formula	space group	case	functional	remark	result	lab value
SiOSe	I2₁2₁2₁	-	DD-RSH-CAM with spin-orbit coupling	-	theoretical excess of the smallest direct bandgap over the fundamental bandgap at the DD-RSH-CAM level 0.16 eV	-
LiGaGe2N4	Pc	(010) surface	DFT (r2SCAN)	-	IP 5.28 eV	-
β-trimagnesium diarsenide	P3̄m1	carriers: holes	PBEsol, with HSE06's band energies	-	μ_h (best axis, full matrix elements) 280 cm²/Vs; in-plane hole mobility (ab plane of a tetragonal, trigonal or hexagonal crystal) 48 cm²/Vs; mobility of holes in the c direction for tetragonal, trigonal or hexagonal symmetry 280 cm²/Vs; μ(m*_DOS/m_0)^(3/2) for holes 46 cm²/Vs; hole transport lifetime τ_tr 23 fs; abs(S) at n_h = 10¹⁸ cm⁻³ (same model) 360 μV/K	-
4H-indium monoantimonide	P6₃mc	-	r²SCAN+rVV10	-	shear modulus of elasticity 22 GPa; E 58 GPa	InSb (zincblende, F-43m): shear modulus = 24.2 GPa (isotropic polycrystal average), Young's modulus = 61.9 GPa (isotropic polycrystal average)
Al₄CuSb₃Te₂	I4̄m2	temperature: 300	DFT (r2SCAN)	-	c-axis lattice thermal conductivity at room temperature from the Boltzmann transport equation with r2SCAN 9.61 W/(m K)	-
ScHfN2	I41/amd	-	DFT (r2SCAN)	-	volume 11.4 Å³ per atom	-
AlMoB₂O₆	R3̄	temperature: 300, grain: 20	r²SCAN+U	-	Γ_4ph/Γ_total of heat-carrying phonons at room temperature (r2SCAN+U, BTE) 2.1 %; thermal-conductivity-weighted median phonon mean free path Λ_50 at room temperature (Boltzmann transport, r2SCAN with Hubbard U) 94.6 nm	-
potassium metaborate (011̄2)	R3̄c	-	DFT (r2SCAN)	-	IP 4.31 eV	-
Bi2Mo3Te3	P21/m	-	r²SCAN+rVV10	-	net magnetization 0.00 μB/atom	-
Mo₆LaSe₈	R3̄	-	DFT (r2SCAN)	-	density 7.00 g/cm3; formation energy with respect to competing phases -16 meV atom⁻¹; energy of cohesion 4.76 eV atom⁻¹; density of states at the Fermi energy 0.51 per eV per atom	-
Nb	Im-3m	-	DFT (r2SCAN)	-	ΔE_f 0.00 eV atom⁻¹	-
K₂Ge₂Se₃	C2/m	-	r²SCAN+rVV10	-	net magnetization 0.00 μB/atom	-
PtNiO₃	C2/m	-	Boltzmann equation in r²SCAN+U	-	κ_C/(κ_P + κ_C) at room temperature (r2SCAN+U phonon BTE) 1.56 %; mean phonon Γ/ω at room temperature (r2SCAN+U BTE) 1.32 %	-
Ir₂AlO₆	P4₂/mnm	-	DFT (r2SCAN)	-	bulk modulus B 274 GPa	-
Os₃CoTa₃TiSb₄ (112̄0)	R3m	spin-restricted	DFT (r2SCAN)	-	vacuum work function 4.51 eV	-
SrLiAsO₄	P6₃	-	a learned potential, harmonic, on a structure that the potential relaxed and DFT didn't	-	lowest Γ-point optical phonon frequency from a machine-learned potential (negative if imaginary) 65 cm⁻¹; ML-potential frequency of the top Gamma-point phonon excluding the LO shift 937 cm⁻¹; lowest vibrational wavenumber among modes that double the unit cell (machine-learned force field, negative when imaginary) 49 cm⁻¹; largest imaginary phonon frequency from a machine-learning potential (given as negative, 0 if none) 0 cm⁻¹; highest phonon wavenumber calculated with a machine-learning force field 937 cm⁻¹; average phonon frequency from a machine-learning interatomic potential 385 cm⁻¹	-
AlW₃ (2 1 1)	Fm3̄m	-	DFT (r2SCAN)	-	vacuum work function 4.48 eV	-
TiAlLiO₄	P4₃22	-	r²SCANh	-	high-frequency dielectric constant 3.71; lowest zone-center optical phonon frequency 105 cm⁻¹; max. Gamma-point phonon frequency (incl. LO/TO splitting) 812 cm⁻¹	-
Sc7As5Te2	R-3m	spin-orbit: if heavy	the Boltzmann equation for a metal (r²SCAN, scaled by Ziman's formula, with PBEsol's spin-orbit correction)	-	phonon contribution to the resistivity at 77 K from Ziman's formula with the r2SCAN functional and any spin-orbit coupling (SOC) correction 2.34 micro-ohm cm	-
tetragonal scheelite BiVO4	I41/a	-	DFT (r2SCAN)	-	density 7.06 g/cm3; formation energy with respect to competing phases -61 meV atom⁻¹; energy of cohesion 5.17 eV atom⁻¹	BiVO4 (pucherite, Pbcn): density = 6.69 g/cm³
Ti₁₂La₂Ba₉O₃₆	Cm	-	r²SCAN, of the electrons alone, at long wavelengths	-	optical anisotropy Δn 0.088; index of refraction 2.334	-
Ag2Sn2Te3	R-3m	(01-12) surface	r²SCAN+rVV10	-	surface energy 0.37 J/m²	-
AlMoO₄H₂	P2₁	-	r²SCAN+U	-	bulk modulus B 154 GPa	-
PdSe	P42/m	-	hybrid DFT (HSE06)	-	net magnetization 0.00 μB/atom	-
Al₂AgKTe₄	I4₁/acd	-	DFT (r2SCAN)	-	density 4.23 g/cm3; formation energy with respect to competing phases 59 meV atom⁻¹; energy of cohesion 3.14 eV atom⁻¹	-
Li11Pt2Au2	P4/mmm	-	DFT (r2SCAN)	-	theoretical energy gap 0.00 eV	-
PdSeS	P2₁2₁2₁	temperature: 900, bands: hse06, carriers: electrons, doping: 19	phonons at Γ and the response to a field (r²SCAN+rVV10)	-	relative permittivity ε_r (static, AMSET input) 14.1; ħω_po 15 meV	-
Hg₅Ba	P6/mmm	-	DFT (r2SCAN)	-	theoretical energy gap 0.00 eV	-
SnTm₂S₅	Imm2	-	hybrid DFT (HSE06)	4f levels left out	theoretical smallest direct gap 2.57 eV	-
NiCr2O7	I41/a	-	r²SCAN+U	-	shear modulus of elasticity 14 GPa; E 36 GPa	-
Hf₃LiN₄	Pm3̄m	-	r²SCAN, from the Fermi surface	-	⟨ω_p⟩ 5.35 eV	-
ordered Na₀.₅Li₂.₅P	P4/mmm	-	r²SCAN+rVV10	-	volume 14.0 Å³ per atom	-